1. YAl6 (P4/nbm): DFT (PBEsol) mean density of states in a window of roughly ±0.4 eV centred on EF 0.295 states/eV per atom
2. Y5Co2Si (Fmmm), Hf_Y defect (5-fold site), on 1 of 20 sublattice sites: DFT (PBEsol) mean density of states in a window of roughly ±0.4 eV centred on EF 1.000 states/eV per atom
3. Sr3Ag2Ga7 (C2/m), neutral V_Sr defect (20-fold site), 36-atom cell, chemical potentials of the pure elements: AM05 (remark: doubtful: it includes the strain energy of another functional's geometry) defect formation enthalpy ΔHf 2.72 eV
4. Hf2Co4Ga3 (C2/m), (010) surface, 6.4 Å film: TASK (remark: doubtful) magnetic moment 0.33 Bohr magnetons per atom
5. Sc6O (P-31m), neutral V_Sc defect, 28-atom supercell: DFT (PBEsol) mean density of states in a window of roughly ±0.4 eV centred on EF 1.426 states/eV per atom
6. Mg2Ga (P31c), Ge_Ga defect (9-fold site), on 1 of 18 sublattice sites: DFT (PBEsol) average nearest-neighbor distance at the 9-coordinate dopant site 2.829 Å, per-atom volume change ΔV/V0 0.002 %
7. La5As4Bi(110) surface (I4/mmm), 12.4 Å thick film: DFT (r2SCAN) calculated band gap Eg 0.00 eV
8. LaBi3In4O12 (Pm): PBEsol+D3 (remark: doubtful: it includes the strain energy of another functional's geometry) mixing energy relative to BiInO3 and LaInO3 in the Pnma structure -3.282 meV per atom
9. Nb3S4 (P63/m), Cu substituting for Nb, 1 in 12: AM05 (remark: doubtful: it includes the strain energy of another functional's geometry) substitution energy E_sub 2.64 eV
10. Pd3Au8 (C2/m), Ag_Au defect (site 3 of 4), on 1 of 24 sublattice sites: DFT (r2SCAN) substitution energy E_sub -0.08 eV
11. MoRuAl4(100) surface (Cmmm), 6.8 Å thick film: DFT (PBEsol) γ_surf 1.76 J/m^2
12. TaMo2N3 (P-31m): DFT (PBEsol) frequency of the lowest Γ-point optical mode (negative values denote imaginary frequencies) 148.1 cm-1
13. Sc5Al3N8 (P-4): AM05 calculated largest energy gap near the Fermi level 2.445 eV, calculated energy of the lowest unoccupied state relative to the highest occupied state 2.445 eV
14. NbRu3 (I4/mmm), Ir_Ru defect (site 2 of 2), on 1 of 24 sublattice sites: DFT (r2SCAN) substitution energy E_sub -0.83 eV
15. Co8AlB3 (P422): DFT (PBEsol) mean density of states in a window of roughly ±0.4 eV centred on EF 1.107 states/eV per atom, degree of spin polarisation around EF -49.15 %, maximum spin magnetic moment on a single atom 0.961 Bohr magnetons, mixing energy relative to Co2B and Co2Al in the I4/mcm structure 48.87 meV per atom
16. Ti6PtAu (Pm-3), Zn_Au defect, on 1 of 4 sublattice sites: hybrid DFT (HSE06) mean density of states in a window of roughly ±0.4 eV centred on EF 0.756 states/eV per atom